## Ta2V [No. 123]
PBEsol+DMFT results
highest long-lived on-site d-electron moment in the paramagnetic (PM) phase: 0.505 Bohr magnetons
largest unscreened (instantaneous) d-shell local moment: 1.915 Bohr magnetons
quasiparticle mass enhancement factor m*/m_b: 1.232

## Rb2Al2AsP [No. 13], superlattice with a 2 + 2 repeat
HSE06 hybrid DFT results
mean interatomic distance between phosphorus and its 3 nearest neighbouring atoms: 2.449 Å
mean interatomic distance between arsenic and its 3 nearest neighbouring atoms: 2.550 Å

## TiNbAl2 [No. 123], superlattice with a 3 + 3 repeat
HSE06 hybrid DFT results
average volume per atom: 16 Å³/atom

## WB4 [No. 71]
DFT (PBEsol) results
D(E) averaged from about 0.4 eV below to about 0.4 eV above E_F: 0.095 states/eV per atom

## TaMoVCrC2 [No. 6], superlattice with a 1 + 1 repeat
DFT (PBEsol) results
D(E) averaged from about 0.4 eV below to about 0.4 eV above E_F: 0.657 states/eV per atom

## SrMgPH [No. 187]
r2SCAN meta-GGA results
remark: doubtful: the cell's symmetry or starting geometry may have kept it from a lower structure
calculated band-gap energy: 2.0 eV

## MoWB4 [No. 160], superlattice with a 1 + 1 repeat
r2SCAN meta-GGA results
crystal density: 9.774 g/cm3
average nearest-neighbour interatomic distance: 1.936 Å
cell parameter a: 3.015 Å
lattice parameter c: 20.92 Å
mean interatomic distance between molybdenum and its 10 nearest neighbouring atoms: 2.341 Å
mean interatomic distance between tungsten and its 10 nearest neighbouring atoms: 2.340 Å

## CdHgAs2P2 [No. 5], superlattice with a 1 + 1 repeat
HSE06 hybrid DFT results
remark: doubtful: it includes the strain energy of another functional's geometry
heat of formation: -0.1 eV/atom